Q: What does r²SCAN+rVV10 give for a t-Hf0.5Zr0.5O2 (112) slab in vacuum (P42/nmc, 4 cation layers) (indices based on a 3.6 × 3.6 × 5.2 Å unit cell, layered Hf/Zr ordering, bare surfaces) (remark: not checked against measurements; the film left that phase as it relaxed, and what it became depends on the search)?
A: The surface excess stress per side of the slab, parallel to the 5.06 Å cell axis (negative if compressive) is -6.64 N/m, the half the slab's total excess 2D stress perpendicular to the 5.06 Å lattice vector (tensile positive) is 8.09 N/m and the magnitude of the excess shear force per unit length per face along the 5.06 Å cell edge is 0.04 N/m.

Task: estimate the r²SCAN+rVV10 result for a freestanding (001)-oriented ZrO2 thin film 8 cation layers thick, cut from the ferroelectric orthorhombic Pca2_1 phase (bulk polarization along c, pristine surfaces, named by the polarization of the unrelaxed slab) (remark: not checked against measurements; the film left that phase as it relaxed, and what it became depends on the search).
Answer: surface excess stress per side of the slab, parallel to the 5.06 Å cell axis (negative if compressive) -0.87 N/m, half the slab's total excess 2D stress perpendicular to the 5.06 Å lattice vector (tensile positive) 7.41 N/m and magnitude of the excess shear force per unit length per face along the 5.06 Å cell edge 4.76 N/m